Computed values

crystal & case & functional & remark & result \\
\hline
gas-phase ion-pair formation e⁻ + Rh(Me-amd)(C2H4)2 → Rh(Me-amd)(C2H4)⁻ + C2H4⁺ + e⁻ & Me-amd: N,N'-dimethylacetamidinato & B2GP-PLYP-D3(BJ)//ωB97X-D3(BJ) & not checked against measurements & thermochemical threshold energy at 0 K 11.35 eV \\
unsupported 8-cation-layer (101) slab cleaved from ferroelectric o-HfO2 (Pca21) & polar axis c, in-plane lattice relaxed, with areas as cut, with 1 × (OH⁻ added on the positive face and H⁺ added on the negative face) per 36 Å² cell & r2SCAN+rVV10 & not checked against measurements; sensitive to the arrangement of H & vacuum level at the polarization's positive face minus that at its negative face 0.01 eV \\
gaseous GaMe(O2CH) & name: (formato)(methyl)gallium & ωB97X-D3(BJ) & - & Hirshfeld charge on the Ga atom 0.39 e; Hirshfeld charge on the methyl ligand -0.12 e; Hirshfeld charge on the formato ligand -0.28 e; Hirshfeld spin population on the Ga atom 0.73; Hirshfeld spin population on the methyl ligand 0.17; Hirshfeld spin population on the formato ligand 0.10 \\
polar orthorhombic (Pca21) HfO2 with Ca on 3.12% of the cation sites and compensating vacancies on 1.56% of the O sites & (001) film at -2% biaxial strain, one quasi-random Hf31CaO63 cell & r2SCAN+rVV10 & - & effective coordination number of Ca 5.9; mean bond length of Ca 2.270 Å; effective coordination number of Hf 6.7; mean bond length of Hf 2.112 Å; effective coordination number of O 3.4; mean bond length of O 2.113 Å \\